CuPd3O4 (Pnnm) | r²SCAN+rVV10 | atomic volume: 11.9 Å^3/atom